Formula  Space group  System  Theory  Cell volume per atom [Å³ per atom]
tetragonal Cu₄TiTe₄  I4̄2m, No. 121  under uniaxial strain of +0.75% in the [110] direction  PBEsol  23.0